According to a learned potential, quasi-harmonic to first order, on a structure that the potential relaxed and DFT didn't, Y2Pd2H (space group P4/mmm) has an αc (300 K, MLIP) of 13.3 ppm/°C.

According to HSE, LiMgGaTeO6 (space group R3, no. 146) has a calculated energy band gap of 4.2 eV.

According to PBEsol, at 300 K with vibrations, ZnIn4Sb5 (space group I-4, no. 82) has a PBEsol volume at 300 K including vibrational effects of 33.06 A^3/atom.

At the r2SCAN+rVV10 level, AgI (space group P6_3mc, no. 186) shows a calculated density of 6.13 g/cm³, a decomposition energy (negative if stable) of -96 meV per atom and a cohesive energy of 2.58 eV/atom. When AgI (iodargyrite, P63mc) is measured, the density is 5.69 g/cm³. When AgI (phase not stated) is measured, the cohesive energy is 109 kcal/mol, or 2.36 eV per atom (four-coordinate structure).

According to r²SCAN, Sr3Sc2O5I2 (space group Cmmm) has a r2SCAN high-frequency relative permittivity of 3.79.

At the GGA-PBEsol level, MgPdIn (space group F-43m) shows a calculated density of 6.55 g/cm³ and a density of states at the Fermi level of 0.46 per eV per atom.

According to isotropic Eliashberg theory in PBEsol, HfMoB2 (space group Amm2, no. 38) has an isotropic Eliashberg Tc of 0.0 K.

According to r2SCAN+U, Li2SrMnF6 (space group R3, no. 146) has a maximum magnetic moment on an individual atom of 4.26 μ_B, a saturation magnetic polarisation Js of 0.00 T and an energy change from FM to the most stable non-FM ordering of -1 meV per magnetic atom.